Computed values

nickel gallium germanide (Ni6GaGe) [P4/mmm, tetragonal] was studied in r²SCAN, where its states at the Fermi level per eV per atom of its element (Ni 3d) equals 0.79, its states at the Fermi level per eV per atom of its element (Ga 4s) equals 0.067, its states at the Fermi level per eV per atom of its element (Ga 4p) equals 0.058, its states at the Fermi level per eV per atom of its element (Ge 4s) equals 0.011 and its states at the Fermi level per eV per atom of its element (Ge 4p) equals 0.084.
Within r²SCAN, Ru2AlSn [P4/mmm] is found to have a resistivity times mean free path along worst axis of 12.6 ×10⁻¹⁶ Ω m².